DFT results

Within PBE+D3(BJ), MoTaSb2Cl2 (No. 187) is found to have a volumetric mass density of 7.912 g/cc, a mean nearest-neighbour distance of 2.670 Å, a unit-cell parameter a of 3.175 Å, a lattice parameter c of 14.21 Å and a ⟨d⟩ from the Sb site to its 3 NNs of 2.789 Å.

manganese aluminum boride MAB phase (No. 65) was studied in GGA-PBE, where its magnetic moment equals 0.16 μB per atom.

Zr2TiNbN4 (Pmmm) was studied in GGA-PBEsol, where its volumetric mass density equals 7.216 g/cc, its mean nearest-neighbour distance equals 2.199 Å, its unit-cell parameter a equals 3.129 Å, its b equals 4.432 Å, its lattice parameter c equals 6.293 Å and its ⟨d⟩ from the Zr site to its 6 NNs equals 2.218 Å.

Within GGA-PBEsol, Mo5W (No. 10) is found to have an average volume per atom of 15.4 A^3/atom.

Within GGA-PBEsol, ordered Hf0.5Zr0.5NbO4 (No. 6) (remark: doubtful) is found to have a density of states within about 0.4 eV of the Fermi energy of 0.421 states/eV per atom.

Sn5ZrMn4O15 (Cmm2) was studied in PBE+U, where its unit-cell parameter a equals 5.384 Å, its b equals 26.23 Å and its lattice parameter c equals 4.904 Å.

A sheet of WSSe (-0.8% biaxial strain in its plane) was studied in r²SCAN (remark: doubtful), where its CBM depth below vacuum equals 4.08 eV.

Within Stillinger-Weber (force field), Cd3ZnS4 (P-43m) (+1% biaxial strain in the (001) plane, other dimensions held) is found to have a strain energy of 2.289 meV/atom and a ⟨σ_∥⟩ (tension positive) of 1.507 GPa.